Computed values

rev-vdW-DF2//r²SCAN+rVV10 gives the reaction Zr* + 4 F* + 3 Ga(NMe2)3(g) → Zr vacancy + ZrF(NMe2)3(g) + 3 GaF(NMe2)2(g) at a top Zr atom (originally bonded to 6 F) on ZrF4 in amorphous form (1.39 nm² cell) (remark: r2SCAN+rVV10 missed its lab check on which materials etch; one site of one small amorphous model) an overall reaction energy per atom removed of 3.72 eV.
HSE06 on r²SCAN geometries gives an O atom (bonded to 3 Ga; 2.96 Å from the defect) at an O vacancy holding one H (charge -1; as H on metal; the missing O was bonded to 3 Ga; nearest metals Ga at 1.8 Å, Ga at 1.8 Å, Ga at 1.9 Å, Zn at 3.6 Å and Ga at 3.6 Å) in amorphous Ga-Zn oxide (Ga:Zn = 5:1) (remark: such values missed their lab check; a learned potential made the glass; metals trap two of the electrons) an oxygen-17 quadrupolar coupling C_Q of 5.57 MHz.
PBEsol ΔSCF on HSE06 geometries gives a Hf atom (bonded to 6 O at 1.98 to 2.20 Å; 3.7 Å from the defect's centre; 3.5 Å into the amorphous HfO2 from the interface) at interstitial H (charge +1; 4.0 Å into the amorphous HfO2 from the interface) in a stack of amorphous HfO2 film on amorphous SiO2 (remark: atoms' shifts narrowly missed their lab check; one small model of the interface; includes a wider rearrangement of the stack; the frozen core made Hf's shifts 21% too large in test molecules) a Hf 4f binding energy shift relative to the average inside the defect-free amorphous HfO2 of 0.13 eV, a Hf 4f core-level shift in the initial-state approximation, relative to the average for atoms inside the amorphous HfO2 in the absence of the defect of 0.12 eV and a final-state contribution to the Hf 4f core-level shift relative to the mean line inside defect-free amorphous HfO2 of 0.01 eV.
PBEsol gives the (10-16)[1-210] symmetric tilt grain boundary in hcp Zr (remark: not checked against measurements) a separation work of 3.11 J/m2.
HISS gives a Fe(B) center in c-BN (net spin 4 μB at charge +1 and 5 μB at charge 0, in a metastable form at charge +1) (remark: a lower electronic state was found; from an extrapolated curve; such barriers missed their lab check, and real ones can be far lower) a hole capture barrier Eb (classical, CCD, initial charge state q = 0) of 0.01 eV.
ωB97M-V//ωB97X-D3(BJ) predicts that the gas-phase dissociation Ge(OH)(iPr-amd) → Ge(iPr-amd) + OH (iPr-amd: N,N'-diisopropylacetamidinato) (remark: not checked against measurements) has a bond dissociation energy at 0 K of 4.15 eV.
PBEsol gives randomly distributed substitutional Ti on Ru sites in Ru in P6_3/mmc (3.1 per 100 lattice sites) a typical nearest-neighbour Ti–Ti separation of 3.71 Å, a typical shortest Ti–Ru distance for each Ti atom of 2.64 Å and a typical nearest-neighbour Ru–Ru separation of 2.61 Å.
transition-state theory on HSE06//r²SCAN+rVV10 with r²SCAN+rVV10's prefactor predicts that isolated Sn_ad on Cl:Si(100)-(2×1) (one Si–Cl bond per dimer atom) (remark: the same calculation in r2SCAN+rVV10 missed its lab check on barriers; the adatom is metastable, as it's lower once it enters or rearranges the surface; may depend on the cell and k-mesh) has a single-path hopping rate in the second most favourable direction at 25 °C of 0.31 s⁻¹, a single-path hopping rate in the second most favourable direction at 100 °C of 110 s⁻¹, a single-path hopping rate in the second most favourable direction at 250 °C of 92000 s⁻¹ and a single-path hopping rate in the second most favourable direction at 400 °C of 3.8e+06 s⁻¹.
LAK ΔSCF on r²SCAN geometries gives an O atom (neighbours Ga at 1.86 Å (which has 4 O), Ga at 1.89 Å (4 O), Ga at 1.90 Å (4 O)) in Ga-Zn-O in the amorphous phase (Ga:Zn at. ratio 2:1) (defect-free, quenched sample 8) (remark: not checked against measurements; a learned potential made the glass) a XPS chemical shift ΔEb of the O 1s level relative to its mean in the defect-free film of 0.51 eV.
HSE06 predicts that an O atom (bonded to 2 Si at 1.61 to 1.75 Å with an angle of 127°; 2.6 Å from the defect's centre; 0.8 Å into the amorphous SiO2 from the interface at the Si face (0001) of 4H-SiC) at a C vacancy (charge -2; 1.3 Å into the 4H-SiC from the interface at the Si face (0001) of 4H-SiC) in a stack of SiO2 on the polar faces of 4H-SiC (remark: one small model of the interface) has a ground-state O partial charge from intrinsic atomic orbitals of -0.94 e.
HISS predicts that a Nb(Mg) center in MgO (net spin 2 μB at charge +1 and 3 μB at charge 0) has a configuration coordinate displacement ΔQ for the +1/0 transition of 1.09 amu^½ Å and a maximum displacement of any atom between the q = +1 and q = 0 geometries of 0.10 Å.
r²SCAN ΔSCF on r²SCAN+rVV10 geometries gives a Hf atom (in C8H25HfN4; bonded to 4 N, and to O and N of the surface) of reacted Hf(NMe2)4 (turned into C8H25HfN4 (with H from the slab, on N and O)) on aminated m-HfO2(001) with 3.8 bridging NH2/nm² and 3.8 bridging OH/nm² (coverage 0.95 per nm²) (remark: its lab check passed, but had no case like this; the surface is metastable, as it has a lower form; other products may be lower; less sure for a transition metal in a compound) a binding energy offset of the hafnium 4f7/2 photoemission peak from the substrate's own peak of -0.79 eV, an initial-state contribution to the Hf 4f7/2 core-level shift relative to the substrate peak of -0.79 eV and a final-state contribution to the Hf 4f7/2 core-level shift relative to the substrate peak of 0.00 eV.